Computed values

When GaPt2Al4Si in P-6m2 is calculated with r²SCAN+rVV10+SOC, the formation energy is -0.32 eV/atom.
We ran r²SCAN+D4 on ZnPSeS2 in C2/m and found that its hole mass (harmonic mean over directions) is 0.652 m_e.